Calculated properties

[PBEsol] GeSSe (#24): Debye temperature from elastic wave velocities = 199.0 K
[PET-OMat-S (machine-learned potential)] BGa3P3Sb (#38): Debye temperature from elastic wave velocities = 396.2 K